Calculated properties

According to r2SCAN + SOC, Fe₅NiAl₆ (Cmmm, No. 65) has a magnetic hardness parameter √(K/(μ₀M_s²)) of 1.79, a theoretical maximum energy product of 10 kJ/m³ and a spin part of the magnetisation of 0.23 T.